Formula	Space group	System	Functional	Remark	Result
amorphous phase of In-Ga-Zn-O with 2:1:3 cation stoichiometry	-	O atom (of a hydroxyl; neighbours In at 2.12 Å (which has 5 O), Zn at 2.24 Å (5 O), In at 2.28 Å (6 O); H at 1.009 Å; 1.01 Å from the defect) at interstitial H (charge +1; as a hydroxyl; nearest metals Zn at 2.5 Å, In at 2.7 Å, In at 2.7 Å, In at 2.7 Å and Zn at 2.9 Å)	r2SCAN	not checked against measurements; a learned potential made the glass; includes a lasting rearrangement of the glass; without the cell's charged background, about 0.2 eV higher per unit of positive charge; with the core hole its sign may differ	initial-state O 1s core-level shift (CLS) from the mean O binding energy in the defect-free film 0.66 eV; initial-state O 1s core-level binding energy shift relative to the same atom in the defect-free structure 0.79 eV
TaCl5 + AlI3 → TaCl4I + AlClI2 (gas-phase ligand exchange)	-	-	collision-limit rate theory on CCSD(T)//ωB97X-D3(BJ)	not checked against measurements; no saddle was found, and the real rate may be far lower	upper limit to log₁₀ k at 100 °C (high-pressure limit, k in cm³ molecule⁻¹ s⁻¹) -9.8; upper limit to log₁₀ k at 200 °C (high-pressure limit, k in cm³ molecule⁻¹ s⁻¹) -9.8; upper limit to log₁₀ k at 300 °C (high-pressure limit, k in cm³ molecule⁻¹ s⁻¹) -9.7; upper limit to log₁₀ k at 400 °C (high-pressure limit, k in cm³ molecule⁻¹ s⁻¹) -9.7
a-InGaZnO4 (cooling rate 270 K/ps)	-	12 O atoms (those within 4 Å of the defect) at interstitial H (charge -1; as H on metal; nearest metals In at 1.8 Å, Zn at 2.1 Å, In at 2.8 Å, Ga at 3.1 Å and Zn at 3.3 Å)	r2SCAN	not checked against measurements; a learned potential made the glass; usually not the lowest form at this charge; includes a lasting rearrangement of the glass; without the cell's charged background, about 0.2 eV higher per unit of positive charge	average O 1s XPS binding-energy shift (initial-state approximation, referenced to the same atoms without the defect) -0.03 eV
lone niobium atom on a free-standing one-layer 1H-WS2 membrane with one missing S atom in the top face	-	adsorbed from above	r2SCAN+rVV10	this method missed its lab check	vertical displacement from the sheet midplane, upward positive 2.02 angstrom
oxygen vacancy near the interface of silicon (001) with SiO2	-	0.0 Å into the Si from interface 1, total charge 0, reaction: Si-Si + H2O → Si-OH + H-Si	r2SCAN	one path at one site in one model; may include a change elsewhere in the stack; an end point may not be fully relaxed; not checked against measurements	Ea,fwd 2.14 eV; barrier height for the reverse reaction 2.31 eV; energy of the final state relative to the initial state -0.17 eV
ionizing collision of an electron with a free POBr2 molecule producing PBr2 + O⁺ + 2e	-	-	CCSD(T)//ωB97X-D3(BJ)	not checked against measurements	thermochemical onset at 0 K 18.30 eV
gas-phase insertion reaction of SiH2 with RhCl(PF3)2 giving Rh(SiH2Cl)(PF3)2	-	-	PW6B95-D3(BJ)//ωB97X-D3(BJ)	the same calculation in ωB97M-V missed its lab check on transition metals' reaction enthalpies	H(products) − H(reactants) at 298 K -295.6 kJ/mol
gas-phase oxidative addition of N2H4 to Co(CO)3 to form Co(NH2)2(CO)3	-	-	r2SCAN-D4//ωB97X-D3(BJ)	the same calculation in ωB97M-V missed its lab check on transition metals' reaction enthalpies	H(products) − H(reactants) at 298 K -91.6 kJ/mol
the reactant complex of the gas-phase protolysis NbCl5 + N2H4 → Nb(NH2NH)Cl4 + HCl	-	singlet	r2SCAN-D4//ωB97X-D3(BJ)	not checked against measurements	H − H(separated reactants) at 298 K -116.4 kJ/mol
an isolated pair of neutral H and Re atoms	-	lowest electronic state found	scalar-relativistic r2SCAN	-	energy of the next electron configuration found above the lowest at 0.07 Å separation 0.18 eV; energy of the next electron configuration found above the lowest at 0.1 Å separation 0.18 eV; energy of the next electron configuration found above the lowest at 0.125 Å separation 0.22 eV; energy of the next electron configuration found above the lowest at 0.15 Å separation 0.29 eV; energy of the next electron configuration found above the lowest at 0.2 Å separation 0.41 eV; energy of the next electron configuration found above the lowest at 0.25 Å separation 0.48 eV
amorphous phase of In-Ga-Zn-O with 5:1:6 cation stoichiometry	-	O atom (bonded to 1 In, 1 Ga and 2 Zn; 2.72 Å from the defect) at an O vacancy holding one H (charge -1; as H on metal; the missing O was bonded to 2 In and 2 Zn; nearest metals Zn at 2.0 Å, Zn at 2.1 Å, In at 2.1 Å, In at 2.3 Å and In at 3.7 Å)	r2SCAN	such values missed their lab check; a learned potential made the glass; metals trap two of the electrons, and in HSE06 such forms are almost never as stable as charge +1; includes a lasting rearrangement of the glass	electric quadrupole coupling constant C_Q of the O-17 nucleus 1.45 MHz; EFG tensor asymmetry 0.62
cation-deficient wurtzite AlN with 4.17% of cation sites vacant to compensate Si on 12.5% of cation sites	-	zero pressure, one Al40Si6N48 SQS, single-domain state	LDA	not checked against measurements	e33 piezoelectric coefficient 1.66 C m⁻²; e31 piezoelectric coefficient -0.61 C m⁻²; e15 piezoelectric coefficient -0.36 C m⁻²; effective thin-film piezoelectric coefficient e31,f -1.11 C m⁻²
amorphous phase of In-Ga-Zn-O with 1:1:2 cation stoichiometry	-	In atom (bonded to 6 O; 2.58 Å from the defect) at interstitial H (charge +1; as a hydroxyl; nearest metals Zn at 2.2 Å, Zn at 2.5 Å, In at 2.6 Å, In at 2.8 Å and In at 2.8 Å)	LAK on r2SCAN geometries	such values missed their lab check, which had only other elements; a learned potential made the glass; the sign means little, as η is near 1	¹¹⁵In C_Q -133 MHz
tetragonal TiPt8	#139	-	RPBE + Boltzmann transport	the same calculation in r2SCAN missed its lab check	electron-phonon resistivity at 673 K along [100] 29.4 uOhm cm; ρph along the c axis at 673 K 26.4 uOhm cm; phonon-limited electrical resistivity at 673 K, averaged over directions 28.4 uOhm cm
bare (100) face of TiN	-	reaction [C5H7O2]* + Mo(C6H6)2 → [C5H7O2]Mo(C6H6)* + C6H6 at a full inhibitor layer of acetylacetone (enol) (bound by Hacac → C5H7O2* + ½ H2; 3.4 per nm²), at a gas pressure of 10 Pa, in a 1.78 nm² simulation cell	transition-state theory on rev-vdW-DF2//r2SCAN+rVV10	not checked against measurements; with estimated vibrations	Arrhenius-form activation energy for release of the gaseous product from the surface at 250 °C 0.34 eV; base-10 logarithm of the product desorption rate constant in s⁻¹ at 250 °C 12.6
a-Si3N4 surface bearing 4.3 NH2 groups and 4.3 NH groups per nm²	-	MoO2Br2 adsorbed on a full inhibitor layer of acetylacetone (enol) (bound by Hacac + NH2* → C5H7O2* + NH3; 3.4 per nm²), less one molecule per cell,, 1.16 nm² supercell	transition-state theory on optB88-vdW//r2SCAN+rVV10	not checked against measurements; one patch of a glass that a learned potential made; the slab has a lower form; with estimated vibrations	Arrhenius activation energy of molecular desorption at 400 °C 1.01 eV; log10 of the rate coefficient for molecular desorption in s⁻¹ at 250 °C 7.5; log10 of the rate coefficient for molecular desorption in s⁻¹ at 400 °C 9.7; log10 of the rate coefficient for molecular desorption in s⁻¹ at 550 °C 11.0
cubic BAs	F-43m	Ge on As's site, charge -1	HSE06	-	d_Ge–B (4 nearest B) 2.07 angstrom; stretching force constant between germanium and each of its 4 nearest boron atoms 9.3 eV/Å²
I_Nb in NbSi2(10-12) (Si-terminated, site depth 1.2 Å)	-	relaxed I position: off-site	rev-vdW-DF2	this method missed its lab check on pure metals; a host atom moved far off its site	energy to replace one niobium atom with iodine, referred to gaseous HI less half a molecule of H2 and to solid niobium 0.94 eV
gaseous ZrCl4(thf)	-	name: tetrachloro(tetrahydrofuran)zirconium	B2GP-PLYP-D3(BJ)//ωB97X-D3(BJ)	not checked against measurements	ionisation energy (vertical) 10.78 eV; IP_ad 9.60 eV; vertical first electron affinity 0.58 eV; EA_adiab 1.04 eV; negative-ion vertical detachment energy 1.41 eV
the gas-phase reaction HfCpCl3 + cyclo[OSiH2OSiH2OSiH2] → Hf(OSiH2OSiH2OSiH2Cl)CpCl2	-	second reactant: a molecular model of a siloxane ring of three Si; surface modeled: silica	transition-state theory with Eckart tunneling on r2SCAN-D4//ωB97X-D3(BJ)	not checked against measurements	log₁₀ of the second-order rate constant (cm³ molecule⁻¹ s⁻¹) in the infinite-pressure limit at 100 °C -24.8; log₁₀ of the second-order rate constant (cm³ molecule⁻¹ s⁻¹) in the infinite-pressure limit at 200 °C -23.0; log₁₀ of the second-order rate constant (cm³ molecule⁻¹ s⁻¹) in the infinite-pressure limit at 300 °C -21.8; log₁₀ of the second-order rate constant (cm³ molecule⁻¹ s⁻¹) in the infinite-pressure limit at 400 °C -20.9
CH3NCH2* → CH3NCH* + H* on the Mo/Si-terminated (110) surface of tetragonal MoSi2	-	-	harmonic transition-state theory on optB88-vdW//rev-vdW-DF2	the same calculation in rev-vdW-DF2 missed its lab check on barriers	log10 of the forward rate constant in s⁻¹ at 200 °C 8.1; log10 of the forward rate constant in s⁻¹ at 300 °C 9.0; log10 of the forward rate constant in s⁻¹ at 400 °C 9.7; 300 °C reverse rate constant per site at unit coverages, log10(k/s⁻¹) 6.9; log10 γ at 300 °C, γ = reaction probability per gas-surface collision 0.0
perovskite SrTiO3 with 1 Al for Ti and 1 interstitial H in 8 formula units	-	lowest arrangement found, stress-free, space group P1, pseudocubic axes a ≤ b ≤ c	LDA	not checked against measurements	lattice parameter along the a axis 3.827 angstrom; length of lattice vector b 3.854 angstrom; c lattice parameter 3.872 angstrom; V/Z 57.10 Å³; average bond angle at the anions bridging octahedra 170.7 °; maximum deviation of the cell angles from 90° 0.2 °
O-precovered Ru(0001) (0.25 ML, hcp sites, 2×2)	-	surface O atom (bonded to 3 Ru, and to Al of the adsorbate; 0.1 Å above the adsorbate-free surface's top heavy atom) beside intact adsorbed AlEt3, adsorbed at an areal density of 0.99/nm²	r2SCAN ΔSCF on r2SCAN+rVV10 geometries	its lab check passed, but had no case like this	O 1s binding energy (referenced to the Fermi level, calibrated to one measured line) 530.66 eV
O-deficient site (V_O) with added N close to the a-SiO2/a-InGaZnO4 interface	-	3.3 Å into the a-InGaZnO4 from interface 1	r2SCAN	one site in one model; the glass itself may hold the carrier; the passivant doesn't stay bonded at the defect; includes a wider rearrangement of the stack; an unsure charge correction; its depth differs with its charge; the same calculation in HSE06 missed its lab check	E(+4/+1) − EV, with EV of amorphous InGaZnO4 1.16 eV
MFM capacitor at V = 0 (film: Pca21 Hf0.5Zr0.5O2 (001), both electrodes: Mo (110))	-	8 cation planes thick, ordered alloy, bcc Mo strained to fit the film, abrupt single-domain model, polarization counted from cubic fluorite, polarized from bottom to top, with one O vacancy between cation planes 6 and 7 from the bottom, on a site that is threefold in the bulk, one per 79 Å², neutral cell	r2SCAN+rVV10	not checked against measurements	minimum vacancy–zirconium separation after structural relaxation 2.14 angstrom; minimum vacancy–oxygen separation after structural relaxation 2.48 angstrom; minimum vacancy–hafnium separation after structural relaxation 2.01 angstrom
interstitial Cs in a-SiN:H with 20 at.% H	-	charge state +1, averaged over the lowest-energy site in each cell	r2SCAN	this method missed its lab check; the glass is a bond-switching model; the guest binds to a flaw of the glass in some cells	distance from Cs to its nearest neighbor 2.66 angstrom
orthorhombic ordered Hf0.5Zr0.5O2	#65	sulfur atom occupying an oxygen lattice site, occupying the 4j lattice site, whose first shell has 2 hafnium and 1 zirconium atoms at 2.10 Å on average	DD-RSH-CAM	-	S–O nearest-neighbour bond length for charge +6 1.48 angstrom; off-center distance of the S dopant, charge state +6 1.85 angstrom; S–O nearest-neighbour bond length for charge +4 1.57 angstrom; off-center distance of the S dopant, charge state +4 1.78 angstrom; S–Zr nearest-neighbour bond length for charge 0 2.43 angstrom; off-center distance of the S dopant, charge state 0 0.61 angstrom
α-Al2O3(0001) (hydroxylated, bridging OH: 15.3 nm⁻²)	-	band of the O-H stretch of weakly hydrogen-bonded OH bonded to two Al (the higher in wavenumber of 2 such; one mode per cell) at the reacting site after the step O-H* + SiMe2(NMe2)2 → O-SiMe2(NMe2)* + HNMe2, cell area 1.4 nm²	r2SCAN+rVV10	the product may have lower forms	average length of the bonds undergoing the stretching vibration 0.955 angstrom; Cartesian force constant of the bonded pair projected onto the bond axis 51.5 eV/Å²; H-bond length d(H···C) 2.26 angstrom
rock salt ZnO with uncompensated vacancies on 6.25% of the O sites	-	supercell of Zn48O45, σij = 0 for all components	r2SCAN+rVV10	the same calculation in HSE06 missed its lab check; an electronic state is unsure	calculated band gap Eg (counting any defect levels) 0.44 eV
otherwise H-terminated Si(001)-(2×1)	-	reaction Ge2H6(g) → GeH3* + GeH3* (dissociative adsorption; GeH3 goes to the Si atom and GeH3 to the Sb atom) at the two atoms of one dimer (bare Si and bare Sb), 2.36 nm² surface cell	r2SCAN+rVV10	other bonds change too; the surface rearranged as it relaxed	ZPE(TS) − ZPE(initial state of the path) -0.06 eV; ZPE(TS) − ZPE(separated reactants) -0.05 eV; zero-point vibrational contribution to the energy of reaction, with the separated reactants as the zero of energy and the product as the final state 0.00 eV
Rh(111) with 4.0 F per nm² on its terrace	-	etch step *RhF2 + *F → RhF3(g) (the Rh is an adatom, and takes F from the terrace), 0.99 nm² cell	transition-state theory on rev-vdW-DF2//r2SCAN+rVV10	not checked against measurements; its electronic state is in doubt; r2SCAN+rVV10's magnetism here may be an artefact; the products lie above the transition state	log10 of the rate constant for crossing the barrier (in s⁻¹) at 25 °C 6.3; log10 of the rate constant for crossing the barrier (in s⁻¹) at 250 °C 9.2; log10 of the rate constant for crossing the barrier (in s⁻¹) at 600 °C 10.7
gaseous Zn(OH)	-	name: hydroxozinc	binary-encounter-Bethe (BEB) theory on Hartree-Fock orbitals with an ωB97M-V threshold	not checked against measurements	Maxwellian EII rate coefficient at kT_e = 2 eV 2.2e-16 m³/s; Maxwellian EII rate coefficient at kT_e = 3 eV 1.4e-15 m³/s; Maxwellian EII rate coefficient at kT_e = 5 eV 7.5e-15 m³/s; Maxwellian EII rate coefficient at kT_e = 10 eV 3.5e-14 m³/s